Computed values

| Crystal | Space group | Case | Method | Result |
|---|---|---|---|---|
| Sn2Ge4Se3Te3 | Cm | Sb substituting for Te (site 2 of 2), 11.1% Sb | PBEsol | lattice parameter along the a axis 7.116 Å; b lattice parameter 12.38 Å; c 7.379 Å; average bond length at the dopant site (6 nearest neighbors) 2.944 Å; atomic volume change ΔΩ/Ω0 -0.656 % |
| LuOs2 | #194 | - | WC | electronic DOS in a window of about ±0.4 eV centered on the Fermi energy 0.910 states/eV per atom |